First-principles data

When CaCuN (space group P4₂/mmc, No. 131) is calculated with r2SCANh, the computed energy band gap is 1.2 eV.